{"formula": "TaPd", "sg": "P4/mmm", "xc": "BEEF-vdW", "average DOS within approximately ±0.2 eV of the Fermi level [states/eV per atom]": 0.796, "mean Fermi speed [10⁵ m/s]": 4.870, "G_VRH [GPa]": 71.34, "polycrystalline Young's modulus (Hill) [GPa]": 191.0, "second-order elastic constant C11 [GPa]": 364.6, "second-order elastic constant C12 [GPa]": 91.82}